Simulation summary

Formula  Symmetry  System  Method  Remark  Result
ThAgPO  -  thin film exposing the (100) face, ≈8-Å-thick layer, indices in the ordered crystal's lattice basis  DFT-PBEsol  -  lattice constant a 3.950 Å; lattice constant b 8.591 Å; mean distance to the nearest neighbour 2.387 Å; height between the outermost atoms 5.991 Å
Pt2S2SeTe  P3m1  neutral platinum self-interstitial, 24-atom cell, chemical potentials of the pure elements  DFT (LDA)  doubtful: it includes the strain energy of another functional's geometry  defect formation energy 1.65 eV
ScGeBiTe4  R3m  -  rev-vdW-DF2  -  theoretical smallest direct gap 0.807 eV
WMoSeTe3  Pm  -  DFT (LDA)  doubtful  mean electron mass 0.51 m_e